LAK on r2SCAN geometries predicts that InAlP2 (P-4m2) with Te on 1.56% of the P sites (3.4×10²⁰ cm⁻³) (ordered alloy, periodic array of neutral dopants, at the undoped r2SCAN lattice, no spin-orbit coupling) (remark: not checked against measurements) has a free electrons per dopant of 1.

HSE06 on r2SCAN+rVV10 geometries gives γ-InSe in space group R3m with Cl on 3.12% of its Se sites, N(Cl) = 5.3×10²⁰ cm⁻³ (bulk layered crystal, periodic array of neutral dopants, site bound to 3 In within the top half of its layer (z axis), at the pristine r2SCAN+rVV10 lattice, spin-orbit coupling not included) (remark: not checked against measurements) a free electrons per dopant of 1 and a calculated host bandgap before doping of 1.118 eV.

r²SCAN predicts that MgZnO2 (Pmc21) with Al on 6.25% of the Zn sites (1.3×10²¹ cm⁻³) (ordered alloy, periodic array of neutral dopants, at the undoped r2SCAN lattice, no spin-orbit coupling) (remark: not checked against measurements) has a free electrons per dopant of 1.

TASK on r2SCAN geometries gives bulk AlAs (F-43m) in which 3.12% of the arsenic sites are occupied by tellurium (impurity density 6.8×10²⁰ cm⁻³) (periodic charge-neutral doping, pristine r2SCAN lattice constants, SOC not included) (remark: not checked against measurements) a free electrons per dopant of 1.